Simulation summary

Task: estimate the HSE06 hybrid DFT result for the (100) facet of orthorhombic CsHO (space group Pnma) (8.8 Å thick film).
Answer: surface energy 0.2 J/m2